First-principles data

* monoclinic AlNbO4 [C2/m], +1.5% uniaxial strain along [010], other dimensions held: WC calculated VBM–CBM gap 3.5 eV